DFT results

| Compound | Space group | System | Functional | Remark | Result | experiment |
|---|---|---|---|---|---|---|
| LiFeH4 | Cmmm | - | PBE | - | magnetic moment 0.3 μB per atom | - |
| BeSnCTe | I212121 | at 4.5 GPa | MACE-MPA-0 (machine-learned potential) | - | volume 18 Å³ per atom | - |
| BaVO2S | Pmm2 | - | PBEsol | - | magnetic moment 0.2 μB per atom | - |
| GeBiSbTe4 | R3m | - | rev-vdW-DF2 | - | volume 32 Å³ per atom | - |
| cubic K3Bi | - | - | PBEsol | doubtful: the gap is so narrow that the bands may be inverted | electron effective mass 0.04 electron masses | - |
| Ni2Ge | Pnma | - | PBEsol | - | density of states within about 0.4 eV of the Fermi level 0.497 states/eV per atom | - |
| CoRuNi2 | C2/m | - | PBEsol | - | density of states within about 0.2 eV of the Fermi level 1.563 states/eV per atom; mean Fermi velocity 2.390 10⁵ m/s; spin polarisation near the Fermi level -13.72 %; largest spin moment on one atom 1.301 μB | - |
| Ag6AsPS6 | R3 | +2.4% uniaxial strain along [0001] | HSE06@PBE | - | calculated band gap 1.9 eV | - |
| HfTiO4 | Pmmm | -1% biaxial strain in the (001) plane | PET-MAD-S 1.6 (machine-learned potential) | - | energy relative to the unstrained cell 4.381 meV/atom; mean in-plane stress, positive in tension -6.208 GPa | - |
| Ge2SbGaTe5 | P3m1 | +1.5% biaxial strain in the (0001) plane | LDA | - | energy relative to the unstrained cell 2.480 meV/atom; mean in-plane stress, positive in tension 1.051 GPa | - |
| SiO2 | P6222 | -1.5% biaxial strain in the (10-10) plane | GLLB-SC | - | calculated band gap 9.7 eV | unstrained SiO2 (amorphous, fused silica): band gap = 9.0 eV (298 K) |
| MoTe2 | - | sheet | PBE | - | electron affinity 3.9 eV | - |